DFT results

Cl2 adsorbed on bare TiN(111), ending in Ti (coverage 1.08 per nm², reacted: split into 2 × Cl (on Ti), 1 Cl-Cl bond opened) was studied in r²SCAN+rVV10 (remark: the slab's magnetism is unchecked; the slab's magnetism is probably much exaggerated), where its QTAIM net charge on the adsorbate's original atoms equals -1.59 e, its adsorbate-induced work-function shift, Δφ equals -0.19 eV and its modulus of the adsorbate's Hirshfeld-projected spin magnetic moment equals 0.18 μB.